Calculated properties

Compound & Case & Theory & Summed spin population Σρ(Si) [electrons] & Summed spin population Σρ(Ti) [electrons] \\
\hline
c-Si & Tiᵢ, charge +1, spin 3/2, about Td symmetry & HSE06 & 1.37 & 1.63 \\